1. lithium metaborate (space group P2$_{1}$/c, no. 14), [001] axis strained uniaxially by -0.75%: GGA-PBEsol strain energy E$_{s}$ 0.179 meV per atom, longitudinal stress in uniaxial tension (+) or compression (−) -0.298 GPa
2. AlGaSb$_{2}$ (space group Cm, no. 8), strained +1.12% in shear between [100] and [010]: MACE-MPA-0 (machine-learned potential) strain energy E$_{s}$ 0.227 meV per atom, shearing stress (τ) 0.271 GPa
3. magnesium metasilicate (space group Cm, no. 8), under biaxial strain of -1.5% in the (100) plane: GGA-PBEsol strain energy E$_{s}$ 1.719 meV per atom, mean in-plane normal stress in the tension-positive convention -2.186 GPa
4. ZnCdMgO$_{3}$ (space group Cm, no. 8), under biaxial strain of +1.5% in the (001) plane: r²SCAN strain energy E$_{s}$ 2.592 meV per atom, mean in-plane normal stress in the tension-positive convention 2.150 GPa